Computed values

Calculations on the gas-phase dissociation AsH2(SMe)⁺ → AsH2 + SMe⁺ (rearranged) with ωB97M-V//ωB97X-D3(BJ) (remark: not checked against measurements) yield a dissociation energy D_0 of 1.67 eV.
With ωB97M-V//ωB97X-D3(BJ), we obtain for the gas-phase dissociation SiCl(NMe2)3⁺ → SiCl(NMe2)2 + NMe2⁺ (rearranged) (remark: not checked against measurements) a dissociation energy D_0 of 2.41 eV.